| Crystal | System | Theory | Hirshfeld charge on the In atom [e] | Hirshfeld charge on each Cl atom [e] | Hirshfeld charge on the hexafluoroacetylacetonato ligand [e] | Hirshfeld spin population on the In atom | Hirshfeld spin population on each Cl atom | Hirshfeld spin population on the hexafluoroacetylacetonato ligand |
|---|---|---|---|---|---|---|---|---|
| gaseous InCl2(hfac)⁻ | doublet, anion of: dichloro(hexafluoroacetylacetonato)indium | ωB97X-D3(BJ) | 0.66 | -0.33 | -0.99 | 0.01 | 0.00 | 0.99 |